Calculations on the Ir_3 cluster on OH/H-terminated Si(100)-(2×1) (one OH and one H per dimer, all OH on the same side of the dimer row) (lowest form found, including any reaction with the surface) with rev-vdW-DF2 (remark: the same calculation in r2SCAN+rVV10 missed its lab check; an atom lies within the surface; it reacts with the surface, and a lower structure may well be missing) yield a binding energy per atom relative to isolated adatoms (positive = bound) of 0.83 eV, an E_f/atom, referenced to the bulk metal of 0.71 eV and a cohesive energy per atom of the adsorbed cluster, including its bonding to the surface, vs. free atoms (positive = bound) of 7.00 eV.
Calculations on Rh_6 cluster on 1L-MoS2 (lowest form found, unreacted with the surface) with r2SCAN+rVV10 (remark: this method missed its lab check) yield a binding energy per atom relative to isolated adatoms (positive = bound) of 0.84 eV, an E_detach (one atom to an isolated adatom) of 1.37 eV, an E_f/atom, referenced to the bulk metal of 1.97 eV, a cohesive energy per atom of the adsorbed cluster, including its bonding to the surface, vs. free atoms (positive = bound) of 3.82 eV and a fragmentation energy into adsorbed clusters of 4 and 2 atoms of 1.61 eV.